Simulation summary

short-circuited TiN(111)/Hf0.5Zr0.5O2(001)/TiN(111) capacitor with a polar Pca2_1 film and Ti-terminated electrodes, 8 cation planes thick, ordered alloy, rock-salt TiN strained to fit the film, abrupt single-domain model, polarization counted from cubic fluorite, with Hf in place of all the outermost cations at its top interface, polarized toward the top interface
functional: spin-polarized r2SCAN+rVV10 on geometries relaxed without spin
remark: the same calculation in HSE06 missed its lab check
electron injection barrier at the electrode from which the polarization points away: 0.89 eV
electron barrier height for polarization directed toward the interface: 1.00 eV
hole Schottky barrier height with polarization pointing away from the interface: 3.74 eV
p-type SBH (polarization into the interface): 3.63 eV

Mo(110)/w-Al0.67Sc0.33N(0001)/Mo(110) capacitor in short circuit, 8 cation planes thick, ordered alloy with zigzag chains of the rarer cation, bcc Mo strained to fit the film, abrupt single-domain model, with Pt in place of the metal of the electrode's first plane at its top interface, polarized toward the top interface
functional: TASK on r2SCAN+rVV10 geometries
remark: the same calculation in HSE06 missed its lab check; an electrode reconstructed
electron injection barrier at the electrode from which the polarization points away: 1.36 eV
electron barrier height for polarization directed toward the interface: 2.00 eV
hole Schottky barrier height with polarization pointing away from the interface: 2.64 eV
p-type SBH (polarization into the interface): 2.00 eV